Simulation summary

Crystal & Space group & System & Functional & Remark & Isotropic component of the boron-11 hyperfine interaction [MHz] & Axial part b of the boron-11 hyperfine tensor (where A∥ = a + 2b) [MHz] \\
\hline
boron nitride (BN) & F4̄3m, no. 216 & C_B–Vac_B center, charge +1, spin 3/2, about Cs symmetry, nucleus: B with 4 N at 1.53 to 1.58 Å, 1.53 Å from the atom with the most spin, mean of 4 alike & HSE06 & in a test radical the isotropic part was over 25% off the all-electron value & -6.37 & 1.07 \\